According to SevenNet-l3i5+D3(BJ) (machine-learned potential), a neutral Te vacancy (site 3 of 3) in BiSb3Se3Te3 (space group Cm) (30-atom cell, from the pure elements) has a formation energy E_f of 1.23 eV.

At the r2SCAN+SOC level, neutral interstitial sulfur (S_i) in K2Sb2HfS6 (space group #147) (33-atom simulation cell, with respect to the elemental phases) (remark: doubtful: it includes the strain energy of another functional's geometry) shows a formation energy E_f of 1.03 eV.

According to PW91, a neutral vacancy on the antimony sublattice (V_Sb) (site 1 of 6) in InGa4AlSb6 (space group #156) (36-atom simulation cell, with respect to the elemental phases) (remark: doubtful: it includes the strain energy of another functional's geometry) has a formation energy E_f of 2.55 eV.

At the r²SCAN level, a (001)-oriented surface of pyrite-type PdAs2 (6.0 Å thick layer) shows a surface energy γ of 0.78 J m-2.

At the HSEsol level, the (010) surface of Sc3AlN4 (space group C2/m) (6.2 Å film) shows an electron affinity of 1.94 eV.

According to PBE+D3(BJ), a (100) film of Mg4ZnO5 (about 13 Å thick ({211} on the underlying cubic axes)) has a calculated minimum direct band gap of 0.222 eV.

At the GGA-PBEsol level, C substituting for B (7-fold site) in FeB4 (space group Pnnm) (3.12% C) shows a DOS within ~0.4 eV of E_F of 0.346 states/eV per atom.

According to GGA-PBE, the (100) surface of AlCu (space group C2/m) (8.6 Å film) has a DOS within ~0.2 eV of E_F of 0.301 states/eV per atom.

At the r²SCAN level, a (111) slab of GdPt3 (≈9 Å thick, Gd → Zr substitution at the outermost Gd sites) shows a calculated band gap E_g of 0.00 eV.

According to DFT-LDA, neutral copper in an interstitial position (Cu_i) in ordered Sn0.25Ge0.125Si0.625 (space group #6) (32-site supercell) has a largest host-atom relaxation distance of 0.069 angstrom.

According to GGA-PBEsol, a (100)-oriented surface of In3PAs2 (space group #44) (4.3 Å thick layer) has an ionization energy of 5.20 eV.

At the GGA-PBE level, Ru2CuAl (space group Pmn21) shows a DOS within ~0.2 eV of E_F of 0.922 states/eV per atom.